DFT results

Within PBEsol, quasi-harmonic to first order, SrAu$_4$In$_2$ (I4/mmm) is found to have an orientationally averaged linear TEC α at T = 300 K (GGA-PBEsol) of 24.6 ×10⁻⁶ K⁻¹, a PBEsol Grüneisen parameter γ at 300 K of 3.30 and a (∂P/∂T)_V at 300 K from PBEsol of 6.47 MPa/K.